Simulation summary

Q: What does PBEsol give for neutral V_N (next to 1 P) in N₃PTi (No. 38) (30-atom host supercell) (remark: doubtful)?
A: The total spin moment per cell is 0.312 μB and the maximum site-projected spin moment is 0.060 μB.

Q: What does PBEsol give for P substituting for O in rutile GeO2 (P42/mnm) (1 in 16)?
A: The total spin moment per cell is 0.968 μB and the maximum site-projected spin moment is 0.384 μB.